First-principles data

| Compound | System | Functional | Remark | Vertical level above valence band of monolayer MoS2 (charge 0 to +1) [eV] | Ionic relaxation energy in charge state +1 after a vertical transition from charge state 0 [eV] | ΔQ (+1/0) [amu^½ Å] |
|---|---|---|---|---|---|---|
| interstitial H near the interface of h-BN on monolayer MoS2 | 3.6 Å into the h-BN from interface 2, bonded to 1 N at charge +1, bonded to 2 B at charge -1 | HSE06+D3(BJ) | one site in one model; one charge is only metastable; includes a wider rearrangement of the stack; not converged with the cell's size; this method missed its lab check; includes rebonding | 0.07 | 3.22 | 72.4 |
| near-interface V_O, amorphous HfO2 on 1L MoS2 | distance to interface 1 = 4.2 Å, in a-HfO2, Hf coordination number 3 | HSE06+D3(BJ) | one site in one model; one charge is only metastable; this method missed its lab check; includes rebonding | 1.77 | 0.95 | 4.4 |